Relaxed structures from a DFT study of the reaction O-H* + Ti(NMe2)4 → O-Ti(NMe2)3* + HNMe2 (first ligand exchange) on GaAs(110), with one OH on each top Ga and one H on each top As

They can include metastable forms and reference structures, such as a clean host or a free molecule. Learned potentials proposed many of the starting structures, and made any amorphous part.

A slab (As30C6Ga30H41N3O12Ti), relaxed in r2SCAN+rVV10 with the first 42 atoms held:
123
Lattice="11.9803 0 0 0 11.2952 0 0 0 30" pbc="T T F"
H 0.693 4.458 6.005
H 4.682 4.457 6.003
H 8.671 4.458 6
H 0.688 10.106 6.002
H 4.677 10.106 6
H 8.676 10.107 6.001
O 3.862 4.509 6.504
O 7.853 4.507 6.505
O 11.853 4.505 6.507
O 3.858 10.156 6.504
O 7.857 10.155 6.505
O 11.848 10.156 6.504
H 2.028 2.266 6.864
H 6.022 2.264 6.863
H 10.014 2.266 6.864
H 2.027 7.912 6.863
H 6.022 7.912 6.863
H 10.016 7.911 6.863
Ga 0.007 5.608 7.942
Ga 4 5.609 7.94
Ga 7.993 5.608 7.94
Ga 0.006 11.257 7.94
Ga 3.999 11.257 7.94
Ga 7.994 11.256 7.94
As 2.003 1.36 8.065
As 5.998 1.359 8.064
As 9.991 1.36 8.066
As 2.004 7.007 8.065
As 5.997 7.007 8.065
As 9.991 7.006 8.065
Ga 1.995 2.848 10.015
Ga 5.989 2.847 10.014
Ga 9.982 2.848 10.015
As 0 4.254 9.992
As 3.993 4.253 9.988
As 7.986 4.253 9.988
Ga 1.995 8.494 10.015
Ga 5.989 8.495 10.014
Ga 9.983 8.494 10.014
As -0.001 9.901 9.988
As 3.993 9.901 9.988
As 7.987 9.9 9.988
Ga 3.984 0.01 11.989
Ga 7.995 0.009 11.989
As 1.99 1.422 11.991
As 5.99 1.414 11.985
As 9.987 1.421 12.005
Ga 7.998 5.632 12.009
Ga 11.97 5.645 12
Ga 3.991 5.659 11.985
As 1.99 7.062 11.998
As 5.998 7.051 11.969
As 9.982 7.064 11.997
Ga 11.978 11.29 12
Ga 2.002 2.881 13.949
Ga 5.988 8.52 13.903
Ga 5.978 2.85 13.956
Ga 9.983 2.803 14.027
As 7.991 4.239 14.033
As 11.962 4.246 14.006
As 3.999 4.275 13.99
Ga 1.999 8.479 13.989
Ga 9.985 8.485 13.983
As 0.005 9.892 14.008
As 3.987 9.906 13.991
As 7.995 9.898 13.984
As 5.972 7.077 15.847
As 2.022 1.411 15.887
As 5.979 1.365 15.894
As 2 6.98 15.948
As 9.976 7.003 15.945
As 9.996 1.272 15.982
Ga 4.029 5.624 16.047
Ga 7.937 11.222 16.044
Ga 3.974 11.256 16.049
Ga 11.973 5.592 16.056
Ga 7.935 5.657 16.053
Ga 0.084 11.241 16.064
H 5.969 8.043 16.999
H 2.04 2.3 17.1
H 6.033 2.301 17.068
H 2.006 7.893 17.144
H 9.99 7.921 17.14
H 10.008 2.189 17.179
O 11.822 4.45 17.461
O 4.114 4.567 17.517
O 7.623 4.66 17.545
O 0.3 10.136 17.482
O 7.685 10.139 17.465
O 3.634 10.202 17.489
H 1.231 10.128 17.746
H 5.023 4.525 17.843
H 4.397 9.774 17.917
H 8.431 4.342 17.96
H 0.591 4.496 18.063
H 10.14 9.988 18.785
H 4.672 0.608 18.955
H 5.292 2.265 19.026
H 7.004 7.515 18.97
H 5.317 7.01 19.132
Ti 7.136 10.302 19.193
C 5.29 1.293 19.542
C 6.096 7.657 19.563
N 5.69 9.055 19.586
N 6.631 0.778 19.73
C 10.023 9.76 19.842
H 7.545 2.672 19.872
H 10.401 8.741 20.014
H 3.683 8.672 20.119
N 8.645 9.89 20.255
C 7.462 1.731 20.437
H 10.674 10.445 20.404
H 4.789 1.449 20.509
C 4.555 9.246 20.467
H 4.262 10.294 20.51
H 8.463 1.328 20.589
H 6.303 7.286 20.577
H 7.035 1.984 21.419
H 4.776 8.906 21.491
C 8.436 9.594 21.655
H 8.744 8.568 21.904
H 7.38 9.701 21.923
H 9.013 10.276 22.295
